{"formula": "trigonal CaHf4TiCo4NiSb6", "sg": "P3m1", "xc": "r2SCAN", "magnetic moment per atom [Bohr magnetons per atom]": 0.00}
{"formula": "triclinic TcH8As4O16", "sg": "P-1", "xc": "the spin-polarised Bethe-Salpeter equation (on G0W0's levels from HSE06)", "lowest d–d excitation energy from the Bethe–Salpeter equation [eV]": 3.00}